formula, symmetry, system, functional, remark, result
Y2Ni4GeSb3, C222, "Mn substituting for Ni (site 2 of 3), 1 in 12", DFT-LDA, -, density of states within about 0.4 eV of the Fermi level 0.518 states/eV per atom; spin polarisation near the Fermi level -7.23 %; net spin moment of the cell 2.668 μB; largest spin moment on one atom 2.475 μB
Ca3MgPd8, "R3m, #160", "point defect Cd_Ca (next to 3 Ca, 1 Mg and 12 Pd), 1 out of 12", r2SCAN meta-GGA, doubtful, density of states within about 0.4 eV of the Fermi level 0.552 states/eV per atom
CrCoPt2, P4/mmm, "neutral Co vacancy, 32-atom cell", r2SCAN meta-GGA, -, density of states within about 0.4 eV of the Fermi level 0.798 states/eV per atom; spin polarisation near the Fermi level 26.17 %; net spin moment of the cell 40.38 μB; largest spin moment on one atom 3.157 μB
Ti4BN2, Cmcm, "neutral B vacancy, 42-atom cell", r2SCAN+D3(BJ), -, density of states within about 0.4 eV of the Fermi level 0.461 states/eV per atom
NbCo5Al4, P4/mmm, "Cu substituting for Co (site 2 of 3), 1 in 20", HSE06 hybrid DFT, -, density of states within about 0.4 eV of the Fermi level 0.193 states/eV per atom
TaPt, "P4/nmm, #129", "point defect Pt_Ta^{0}, periodic cell with 32 atoms", TM, -, density of states within about 0.4 eV of the Fermi level 0.593 states/eV per atom
CrZn4Ir4, "Cm, #8", -, DFT-LDA, -, density of states within about 0.4 eV of the Fermi level 0.749 states/eV per atom; spin polarisation near the Fermi level 37.02 %; largest spin moment on one atom 1.740 μB
Yb2Pd2In, P4/mbm, "Mg substituting for In, 1 in 6", r2SCAN-L, doubtful, density of states within about 0.4 eV of the Fermi level 0.363 states/eV per atom
Si2CGe, "Pmc2_1, #26", "point defect Ge_Si^{0} (site 3 of 4), periodic cell with 32 atoms", r2SCAN meta-GGA, -, density of states within about 0.4 eV of the Fermi level 0.068 states/eV per atom
CuGaSnSiO6, "R3, #146", -, DFT (PBEsol), -, density of states within about 0.4 eV of the Fermi level 0.451 states/eV per atom; energy of mixing from CuGaSn2O6 and CuGaSi2O6 in the R3 structure -1.773 meV/atom
Pt2Te3, R-3c, "Pb substituting for Pt, 1 in 12", DFT (PBEsol), -, density of states within about 0.4 eV of the Fermi level 0.514 states/eV per atom
Fe16Al15Pt, "Fm-3m, #225", -, r2SCAN meta-GGA, -, density of states within about 0.4 eV of the Fermi level 1.141 states/eV per atom; spin polarisation near the Fermi level -60.37 %; largest spin moment on one atom 2.083 μB
Mn3SnC, "Pm-3m, #221", "point defect Ge_C, 1 out of 8", DFT-LDA, -, density of states within about 0.4 eV of the Fermi level 1.199 states/eV per atom; spin polarisation near the Fermi level -27.54 %; largest spin moment on one atom 2.910 μB
AgCu4In, "F-43m, #216", "point defect Cu_Ag^{0}, periodic cell with 24 atoms", DFT-LDA, -, density of states within about 0.4 eV of the Fermi level 0.345 states/eV per atom
Ba2AuGa3Al4, P-4m2, "Sr substituting for Ba, 1 in 8", DFT (PBEsol), -, density of states within about 0.4 eV of the Fermi level 0.336 states/eV per atom
MgPt2Al, "I4/mmm, #139", -, r2SCAN meta-GGA, -, density of states within about 0.4 eV of the Fermi level 0.275 states/eV per atom
SrZnSn, "P6_3/mmc, #194", "point defect Mg_Zn, 1 out of 8", HSE06 hybrid DFT, -, density of states within about 0.4 eV of the Fermi level 0.146 states/eV per atom
TiRhAs, "Pnma, #62", -, HSE06 hybrid DFT, "doubtful: the average over energy may be far from the value at the Fermi level itself, and can even change the other way", density of states within about 0.4 eV of the Fermi level 0.229 states/eV per atom
Ti3Pd4, R-3, "Co substituting for Pd (8-fold site), 1 in 16", vdW-DF3-opt1, -, density of states within about 0.4 eV of the Fermi level 1.084 states/eV per atom
Ti2SiAsTe2, -, 2D form, BEEF-vdW, -, density of states within about 0.4 eV of the Fermi level 0.366 states/eV per atom
Rh2AgZn3, "P4/mmm, #123", "point defect V_Rh^{0}, periodic cell with 24 atoms", HSE06 hybrid DFT, -, density of states within about 0.4 eV of the Fermi level 0.217 states/eV per atom
CaYSe2, "P4/mmm, #123", -, HISS, -, density of states within about 0.4 eV of the Fermi level 0.259 states/eV per atom; shear modulus (Hill average) 44.81 GPa; Young's modulus (Hill average) 110.7 GPa; elastic constant C11 124.7 GPa; elastic constant C12 66.84 GPa; elastic constant C13 19.97 GPa
Y2IrNi3, R-3m, "Co substituting for Ir, 1 in 4", HSE06 hybrid DFT, -, density of states within about 0.4 eV of the Fermi level 0.486 states/eV per atom; spin polarisation near the Fermi level -35.42 %; net spin moment of the cell 3.886 μB; largest spin moment on one atom 1.942 μB
Mg3Y3Cu2Ga, "P-62m, #189", "point defect Cd_Mg, 1 out of 9", DFT (PBEsol), -, density of states within about 0.4 eV of the Fermi level 0.716 states/eV per atom
FeCo2Ni2, "I4mm, #107", "point defect Au_Ni (next to 4 Fe and 8 Ni), 25% Au-doped", HSE06 hybrid DFT, doubtful: the cell isn't fully relaxed, density of states within about 0.4 eV of the Fermi level 0.369 states/eV per atom; spin polarisation near the Fermi level -40.32 %; net spin moment of the cell 16.76 μB; largest spin moment on one atom 3.390 μB
LaNiO2, "P4/mmm, #123", "point defect Ga_Ni, 1 out of 8", DFT (PBEsol), -, density of states within about 0.4 eV of the Fermi level 0.217 states/eV per atom; spin polarisation near the Fermi level -17.58 %; net spin moment of the cell 1.262 μB; largest spin moment on one atom 0.733 μB
ErPdCu4, "F-43m, #216", "point defect Ni_Pd, 1 out of 4", r2SCAN meta-GGA, -, density of states within about 0.4 eV of the Fermi level 0.669 states/eV per atom; spin polarisation near the Fermi level -26.38 %; net spin moment of the cell 12.46 μB; largest spin moment on one atom 2.938 μB
HfNb2Si2C5, Cm, "Y substituting for Nb (site 1 of 2), 1 in 6", DFT-LDA, -, density of states within about 0.4 eV of the Fermi level 0.336 states/eV per atom
Hf3Co2Ga4, P3, "neutral Ga-on-Hf antisite, 27-atom cell", MS0, -, density of states within about 0.4 eV of the Fermi level 0.490 states/eV per atom
AlB2-type ScB2, -, "point defect Ca_Sc, 1 out of 8", TM, -, density of states within about 0.4 eV of the Fermi level 0.293 states/eV per atom
Pd2Ni2AgIn5, "P3m1, #156", -, DFT-LDA, -, density of states within about 0.4 eV of the Fermi level 0.436 states/eV per atom
Mn4Co5Ni, "P4/mmm, #123", "point defect Fe_Mn (14-fold site), 25% Fe-doped", r2SCAN meta-GGA, -, density of states within about 0.4 eV of the Fermi level 0.728 states/eV per atom; spin polarisation near the Fermi level 3.73 %; net spin moment of the cell 20.55 μB; largest spin moment on one atom 3.312 μB